Simulation summary

BaHOAt (C2/m, No. 12) by BEEF-vdW -> maximum phonon frequency at Γ (simulation cell) 3728 cm-1
KNa2TlBr4 (P2/m, No. 10) by PBEsol+D3 -> maximum phonon frequency at Γ (simulation cell) 184.0 cm-1
BP (Fmm2) by rVV10 -> maximum phonon frequency at Γ (simulation cell) 949.3 cm-1
ordered Sn0.125Ge0.125Si0.75 (Cm, No. 8) by hybrid DFT (HSE06) -> maximum phonon frequency at Γ (simulation cell) 515.0 cm-1, excess enthalpy over a mechanical mixture of C2/m SnSi3 and C2/m GeSi3 0.019 meV per atom
NaKTl2Br4 (Cmmm, No. 65) by DFT (r2SCAN) -> maximum phonon frequency at Γ (simulation cell) 127.4 cm-1, excess enthalpy over a mechanical mixture of Cmmm NaTl3Br4 and Cmmm NaK3Br4 2.489 meV per atom
MgBePb2P2As2 (P1, No. 1) by DFT (r2SCAN) -> maximum phonon frequency at Γ (simulation cell) 535.1 cm-1
B1 lutetium monoselenide by PET-OMat-S (machine-learned potential) -> maximum phonon frequency at Γ (simulation cell) 182.1 cm-1
FeO2 (P42nm), +1.6% uniaxial strain along [100] by DFT (r2SCAN) -> maximum phonon frequency at Γ (simulation cell) 770.8 cm-1, maximum local spin moment 1.725 Bohr magnetons, strain-induced change in total energy 1.136 meV per atom, uniaxial stress (+ tensile, − compressive) 2.637 GPa
LuAlNb2O8 (Cm, No. 8) by DFT (r2SCAN) -> maximum phonon frequency at Γ (simulation cell) 911.4 cm-1, excess enthalpy over a mechanical mixture of C2/m AlNbO4 and C2/m LuNbO4 69.90 meV per atom
Co2Ni4Pt3 (C2/m, No. 12) by DFT (r2SCAN) (remark: doubtful: the result may have an error that comes from the set-up or the analysis) -> maximum phonon frequency at Γ (simulation cell) 281.8 cm-1
BaZrAsPO8 (Cm, No. 8) by hybrid DFT (HSE06) -> maximum phonon frequency at Γ (simulation cell) 1166 cm-1
CoPt4Cd (P4/mmm) by MACE-MPA-0 (machine-learned potential) -> maximum phonon frequency at Γ (simulation cell) 202.8 cm-1
Na3In3Se2S4 (C2/m, No. 12) by DFT (r2SCAN) -> maximum phonon frequency at Γ (simulation cell) 274.5 cm-1, excess enthalpy over a mechanical mixture of P-3m1 NaInSe2 and P-3m1 NaInS2 6.090 meV per atom
AgMn2AlO4 (I-42m, No. 121) by DFT (r2SCAN) (remark: not the ground state) -> maximum phonon frequency at Γ (simulation cell) 716.4 cm-1, maximum local spin moment 4.232 Bohr magnetons
C3Si5 (I-42m, No. 121) by SevenNet-0 (machine-learned potential) -> maximum phonon frequency at Γ (simulation cell) 650.2 cm-1
Y2ScAg3O6 (C2/m, No. 12) by DFT (r2SCAN) -> maximum phonon frequency at Γ (simulation cell) 620.2 cm-1
LaYIn2Sc4Te4 (I4mm, No. 107) by PET-OMAD-S (machine-learned potential) -> maximum phonon frequency at Γ (simulation cell) 266.3 cm-1
MgHgSeTe (Cm, No. 8), using the MnHgSeTe cell parameters by DFT (r2SCAN) -> maximum phonon frequency at Γ (simulation cell) 297.6 cm-1
MgBe2S3 (Cc, No. 9) by DFT-PBEsol -> maximum phonon frequency at Γ (simulation cell) 564.7 cm-1
K2Na2Mg3ZnP4 (Fmm2, No. 42) by DFT (r2SCAN) -> maximum phonon frequency at Γ (simulation cell) 358.5 cm-1, excess enthalpy over a mechanical mixture of P4mm KNaMg2P2 and P4mm KNaZn2P2 0.761 meV per atom
CsGaAsH (P3m1, No. 156) by hybrid DFT (HSE06) -> maximum phonon frequency at Γ (simulation cell) 1638 cm-1
LiFeBr4 (Cmmm, No. 65) by PBE0 -> maximum phonon frequency at Γ (simulation cell) 347.8 cm-1
Mn2Co4In3Ga3 (I4/mmm) by DFT (r2SCAN) (remark: doubtful) -> maximum phonon frequency at Γ (simulation cell) 240.5 cm-1, excess enthalpy over a mechanical mixture of P4/mmm MnCo2Ga3 and P4/mmm MnCo2In3 68.82 meV per atom
MnCoAs4 (P2/m, No. 10) by MACE-MPA-0 (machine-learned potential) -> maximum phonon frequency at Γ (simulation cell) 260.2 cm-1
MgAg2SiSe4 (I-42m, No. 121) by hybrid DFT (HSE06) -> maximum phonon frequency at Γ (simulation cell) 421.4 cm-1
Ca2SnSe4 (Pbam, No. 55) by hybrid DFT (HSE06) -> maximum phonon frequency at Γ (simulation cell) 243.9 cm-1
KRb2YI6 (R-3, No. 148) by hybrid DFT (HSE06) -> maximum phonon frequency at Γ (simulation cell) 155.9 cm-1, excess enthalpy over a mechanical mixture of R-3 Rb3YI6 and R-3 K3YI6 -2.769 meV per atom
Ba2SrZr3O9 (P63/mmc) by rigid-ion Morse (force field) -> maximum phonon frequency at Γ (simulation cell) 968.9 cm-1
L10 ZnPt, using the MnPt cell parameters by MACE-MPA-0 (machine-learned potential) -> maximum phonon frequency at Γ (simulation cell) 158.6 cm-1
Ta2Nb2Co4SiGe3 (I-42m) by hybrid DFT (HSE06) -> maximum phonon frequency at Γ (simulation cell) 362.4 cm-1, excess enthalpy over a mechanical mixture of P-4m2 TaNbCo2Si2 and P-4m2 TaNbCo2Ge2 -1.226 meV per atom
Rb2ZnSe2 (Ibam, No. 72) by DFT (r2SCAN) -> maximum phonon frequency at Γ (simulation cell) 216.7 cm-1
Zn2Si (Fm-3m, No. 225) by DFT (LDA) -> maximum phonon frequency at Γ (simulation cell) 330.6 cm-1